1. epsilon-Fe2N: r2SCAN bulk elastic modulus 171 GPa; vs experiment: Fe2N (ζ, Pbcn): bulk modulus = 162 GPa